First-principles data

ruthenium disulfide [Pnnm]; DFT-r2SCAN; lattice constant a: 4.564 Å; lattice constant b: 5.648 Å; lattice constant c: 3.579 Å; density: 5.947 g/cm³; mean distance to the nearest neighbour: 2.270 Å; shortest distance between two atoms: 2.235 Å; vs measured: RuS2 (pyrite, Pa-3): density = 6.248 g/cm³ (298 K, X-ray diffraction)
Ag3Br2I [I4/mmm], (110) surface, 8.7 Å film; DFT-PBEsol; theoretical smallest direct gap: 1.605 eV